Calculated properties

When a neutral Sb monovacancy (VSb) in C₂SbSc₃ [P6₃/mmc] (periodic cell with 36 atoms) is calculated with DFT-r2SCAN, the average outward relaxation of the first-neighbor shell around the defect is -0.001 Å and the maximum displacement of a host atom from its unrelaxed position is 0.056 Å.
When the (11-20) AgBaP surface [P6₃/mmc] (11.1 Å thick layer) is calculated with DFT-HSE06, the mean nearest-neighbor separation is 2.759 Å, the geometric slab thickness excluding atomic radii is 9.003 Å and the min. internuclear distance is 2.452 Å.